DFT results

[SevenNet-0 (machine-learned potential)] ScBiO3(100) surface (P21/c), 13.0 Å film: surface energy = 0.34 J/m²
[r²SCAN] Y6In2C (Fm-3m), (111) surface, 16.8 Å film: surface energy = 1.03 J/m²
[LDA] MoAs2(010) surface (C2/m), 4.9 Å film (remark: doubtful: it includes the strain energy of another functional's geometry): surface energy = 1.79 J/m²
[LDA] scrutinyite (PbO2), (010) facet, 14.8 Å film (remark: doubtful: it includes the strain energy of another functional's geometry): surface energy = 1.20 J/m²
[r²SCAN] CaRh2GaSi(100) surface (I4mm), 4.1 Å film: surface energy = 1.67 J/m²
[HSE12s] TaW2Mo(110) surface (P4mm), 4.5 Å film (remark: doubtful: it includes the strain energy of another functional's geometry): surface energy = 3.48 J/m²
[PET-MAD-S 1.6 (machine-learned potential)] RhAg3Zn4(110) surface (P4/mmm), 8.6 Å film: surface energy = 1.18 J/m²
[PBEsol] TlPO3(001) surface (P21/c), 18.1 Å film: surface energy = 0.14 J/m²
[r²SCAN] In2AlAs2Sb(010) surface (Cm), 10.8 Å film: surface energy = 0.55 J/m²
[HSE12s] Nb2WSi2(100) surface (P4/mbm), 9.8 Å film (remark: doubtful: it includes the strain energy of another functional's geometry): surface energy = 2.69 J/m²
[MACE-MPA-0 (machine-learned potential)] RuSbAs(010) surface (P21/c), 6.4 Å film: surface energy = 1.04 J/m²
[PET-OMat-S (machine-learned potential)] Ta5NbMo6(001) surface (Immm), 20.3 Å film: surface energy = 2.61 J/m²